DFT results

| Crystal | Symmetry | Case | Functional | Remark | Result |
|---|---|---|---|---|---|
| Ba3Sn2TiO9 | P4/mmm | -1.6% biaxial strain in the (100) plane | rigid-ion Morse (force field) | - | energy relative to the unstrained cell 6.313 meV/atom; mean in-plane stress, positive in tension -4.776 GPa |
| ZrTiS4 | P-4m2 | at 4 GPa | PET-OMat-S (machine-learned potential) | - | volume 19 Å³ per atom |
| cubic LaSnAlTiO6 | F-43m | - | r2SCAN meta-GGA | doubtful | hole mass (harmonic mean over directions) 0.864 m_e |
| cubic perovskite PbSnO3 | Pm-3m | uniaxial [001] strain of +2%, laterally clamped | vdW-DF-C09 | doubtful | hole mass (harmonic mean over directions) 1.553 m_e |
| LaMnPS | P4/nmm | at 12 GPa | DFT-LDA | - | density of states within about 0.2 eV of the Fermi level 0.636 states/eV per atom; spin polarisation near the Fermi level -3.84 %; largest spin moment on one atom 1.357 μB |
| MnCoPd2 | Pmmm | +2.4% biaxial strain in the (100) plane | DFT (PBEsol) | - | computed band gap 0.0 eV |
| EuOs4Bi12 | Im-3 | - | PBE+U | - | volume 28 Å³ per atom |
| ilmenite-type MnNiO3 | - | biaxial ε_∥ = -0.8%, (11-20) plane | PBE+U | doubtful | hole mass (harmonic mean over directions) 1.384 m_e |